Calculated properties

formula  symmetry  case  method  remark  result
m-hafnium oxide  -  tellurium incorporated on the oxygen sublattice, at the O site with 4 Hf neighbors (average distance 2.20 Å), spin moment 1 μB in the +5 charge state and 0 μB in the +4 charge state, with the +5 charge state in a metastable structure  HISS + one-dimensional multiphonon theory with HSE06 coupling  it has rearranged away from the named sites; one charge is never the lowest (negative U); an unsure charge correction; the host also self-traps holes; the repulsion is overstated; such values missed their lab check badly, and real capture can be far faster  direct non-radiative multiphonon capture cross-section for holes at 300 K, defect initially in charge state +4 3.2e-24 cm²
GaN (gallium nitride)  -  tungsten interstitial, N↑ − N↓ equivalent to 1 μB at q = +1 and 0 μB at q = 0  DD-r2SCAN + one-dimensional multiphonon theory with HSE06 coupling  the same atoms are lower as another defect; other routes probably dominate; such values missed their lab check badly, and real capture can be far faster  direct multiphonon-emission cross section for conduction-band electron capture at 300 K, q = +1 1.3e-15 cm²
4H-silicon carbide  P63mc, #186  rhenium incorporated on the silicon sublattice, Si_h site, net magnetic moment 1 μB when the charge is 0 and 0 μB when it is -1  DD-r2SCAN + one-dimensional multiphonon theory with HSE06 coupling  such values missed their lab check badly, and real capture can be far faster  direct multiphonon-emission cross section for conduction-band electron capture at 300 K, q = 0 8e-18 cm²
beta-silicon nitride  -  hydrogen interstitial, M_tot = 1 μ_B at q = 0, M_tot = 0 μ_B at q = -1, metastable state at q = -1  r2SCAN + one-dimensional multiphonon theory with HSE06 coupling  one charge is never the lowest (negative U); one vibration describes it poorly; from an extrapolated curve; other routes probably dominate; near or past the s-wave limit, so it only shows fast capture; depends on where the coupling is taken; such values missed their lab check badly, and real capture can be far faster  direct non-radiative multiphonon capture cross-section for holes at 300 K, defect initially in charge state -1 6.9e-14 cm²